intermetallic Mg$_{2}$RuSn (space group No. 194), (0001) face, 8.6 Å film | HSE06 (remark: doubtful: it includes the strain energy of another functional's geometry) | surface energy γ 0.9 J/m2
Zr2AlSi2 (space group C2/c), (010) surface, 10.4 Å film | optB88-vdW | electronic DOS in a window of about ±0.2 eV centered on the Fermi energy 0.469 states/eV per atom
intermetallic LaFe (space group No. 166) | WC | net magnetization 0.6 μB/atom
LiCu$_{2}$TaSe$_{3}$S (space group No. 8) | PBEsol (remark: doubtful) | orientationally averaged effective hole mass (harmonic average) 0.696 m_0
β-PbO$_{2}$, $\mathrm{Au_{Pb}}$, 1 in 8 | HSE06 | calculated largest eigenvalue gap in the neighborhood of the Fermi level 0.286 eV | calculated energy of the lowest unoccupied state relative to the highest occupied state 0.000 eV; vs lab value: undoped PbO2 (β, P42/mnm): optical gap 1.7 eV
intermetallic HfTi$_{2}$Al$_{4}$ (space group No. 139), (101) face, 4.1 Å film | SOGGA | work function 4.4 eV
Mo2AsS2 (space group P21/m), (010) surface, 7.9 Å film | r2SCAN | electronic DOS in a window of about ±0.2 eV centered on the Fermi energy 0.312 states/eV per atom
intermetallic Ti$_{3}$VCo$_{4}$ (space group No. 123) | PBEsol | C$_{13}$ 154.2 GPa | C$_{33}$ 255.7 GPa | C$_{44}$ 69.78 GPa | highest spin moment of any atom 1.080 μB | Poisson's ratio from the Hill-averaged bulk and shear moduli 0.351 | speed of sound (longitudinal, polycrystalline) 6.176 km s⁻¹
cadmium mercury zinc sulfide (Cd$_{3}$Hg$_{2}$Zn$_{3}$S$_{8}$) (space group No. 156), $\mathrm{Cd_{Zn}}^{0}$ (site 3 of 3), 48-atom cell | HSE06 | calculated largest eigenvalue gap in the neighborhood of the Fermi level 1.587 eV | calculated energy of the lowest unoccupied state relative to the highest occupied state 1.587 eV
lanthanum bismuth telluride (La$_{4}$Bi$_{3}$Te) (space group No. 139) | r2SCAN+rVV10 | electronic DOS in a window of about ±0.4 eV centered on the Fermi energy 0.333 states/eV per atom
BiSF (space group Pnma), neutral H interstitial, 24-atom cell, from the pure elements | vdW-DF2 (remark: doubtful: it includes the strain energy of another functional's geometry) | defect formation enthalpy ΔH$_{f}$ 1.6 eV
HfSeH2 (space group R-3m), sheet, 3 layers | rVV10 | E$_{vac}$ − E$_{VBM}$ 5.6 eV
KRb3CdP2 (space group R3m, rhombohedral) | PET-OMat-S (machine-learned potential) | mean atomic volume 40 Å³ per atom
GaAl2PSb2 (space group Imm2), (100) surface, 6.3 Å film | vdW-DF2 | EA 4.7 eV
SrZn2As2 (space group I4/mmm), (100) surface, 8.0 Å film | PBEsol | surface energy γ 0.8 J/m2
cubic BaF$_{2}$ | HSE06 | lattice parameter along the a axis 6.207 Å; vs lab value: a = 6.184 Å (single crystal)
cadmium mercury telluride (Cd$_{4}$HgTe$_{5}$) (space group No. 119), $\mathrm{Hg_{Cd}}^{0}$ (site 1 of 2), 30-atom cell, from the pure elements | optB88-vdW (remark: doubtful: it includes the strain energy of another functional's geometry) | defect formation enthalpy ΔH$_{f}$ 0.8 eV
IrSbTe (space group Pca21) | PBEsol (remark: doubtful: two programs disagree under PBEsol) | formation energy per atom -0.4 eV/atom
indium gallium aluminum antimonide (InGa$_{3}$AlSb$_{5}$) (space group No. 8), (010) face, 8.8 Å film | PBEsol | surface energy γ 0.5 J/m2
intermetallic YNi$_{4}$Cu$_{8}$ (space group No. 12), $\mathrm{Ni_{Cu}}^{0}$ (14-fold site), 26-atom cell | HSE06 | electronic DOS in a window of about ±0.4 eV centered on the Fermi energy 0.349 states/eV per atom
intermetallic TaVMo (space group No. 129), (100) face, 4.7 Å film | r2SCAN+SOC | surface energy γ 3.1 J/m2
TiIrO4 (space group Pmn21), (100) surface, 9.2 Å film | LDA | work function 5.4 eV
Ag3Pd3Cd2 (space group Fmmm) | LDA | calculated band-gap energy 0.0 eV
Fe4Al3Ge (space group P4/mmm), Ga substituting for Al (site 2 of 2), 1 in 12 | MACE-MPA-0 (machine-learned potential) | ΔE$_{sub}$ 0.6 eV